| formula | space group | method | calculated band gap [eV] |
|---|---|---|---|
| K3Ag3As2 | R-3m | HSE06 | 1.64 |
| Pt1 V11 | #71 | r²SCAN | 0.00 |
| potassium formate | #63 | HSE06 | 6.13 |
| Hf1 O6 Rh1 Sr2 | #12 | HSE06 | 0.54 |